MgNb2Ir3 (P4/mmm) was studied in OFR2 (remark: doubtful: it includes the strain energy of another functional's geometry), where its E_form equals -0.51 eV atom⁻¹.